Hf12C8Sb9 [R-3m] / DFT-r2SCAN / calculated bandgap energy 0.0 eV
MoRu5Al7 [P4/nmm] / DFT-r2SCAN / transport spin polarization (negative if minority spins dominate) 0.00 % / smallest unscreened plasma frequency for any polarisation direction 0.83 eV / largest plasma energy ħω_p along any direction 4.74 eV / ρλ product 17.7 10⁻¹⁶ Ω m² / (ρλ)_min (best transport axis) 12.1 10⁻¹⁶ Ω m² / resistivity × electron MFP, worst axis 252.1 10⁻¹⁶ Ω m²